| compound | case | theory | remark | shortest bond length Ir-Ir [Å] | longest bond length Ir-Ir [Å] | bond length Ir-Mo (to the adsorbate) [Å] |
|---|---|---|---|---|---|---|
| bare Ir(111) slab | surface Ir atom (bonded to 9 Ir, and to Mo of the adsorbate; 0.1 Å above the adsorbate-free surface's top heavy atom) beside the adsorbed product of the step MoCl5 → MoCl4* + Cl*, adsorbed at a surface density of 0.98 × 10¹⁴ per cm² | r2SCAN+rVV10 | the product may have lower forms | 2.67 | 2.84 | 2.31 |